Computed values

- LaGeBO5 stillwellite in P31: r2SCAN mass density 5.15 g cm⁻³, formation energy with respect to competing phases -5 meV atom⁻¹, E_coh 6.30 eV atom⁻¹